DFT results

Calculations on Ni<sub>2</sub>AlRu<sub>3</sub> in P3m1, trigonal with AM05 yield a volume of 12 Å³/atom.